Computed values

[DFT-r2SCAN] Ge2 Mn6 Mo3 Ti1 [P3m1, no. 156]: V/N = 14 Å³/atom
[r²SCAN with independent particles and HSE06's gap] Br1 Hf1 I2 [C2/m, no. 12], gap: HSE06, wavelength: 589, thickness: 500: variation of the optical absorption onset with polarisation = 0.03 eV, abs. coeff. (589 nm) = 0.79 per μm, theoretical maximum solar cell efficiency for a film 500 nm thick = 16.4 %, high-frequency dielectric constant ε∞ in the independent-particle approximation = 5.26